Computed values

r2SCAN on HSE06 geometries run on AlN, Al-site Sc paired with Al-site Hf, charge 0, spin 1/2, about C1 symmetry, nucleus: Al with 4 N at 1.86 to 1.92 Å, 3.05 Å from the atom with the most spin finished: quadrupole coupling eQVzz/h of ²⁷Al = 3.29 MHz, net spin on the atom (in its Voronoi cell) = 0.087 electrons
PBEsol on HSE06 geometries run on α-Al2O3, Al-site Y paired with O-site Cl, charge +2, spin 1/2, about C1 symmetry, nucleus: Al with 6 O at 1.84 to 1.96 Å, 1.93 Å from the atom with the most spin finished: quadrupole coupling eQVzz/h of ²⁷Al = 2.54 MHz, net spin on the atom (in its Voronoi cell) = -0.001 electrons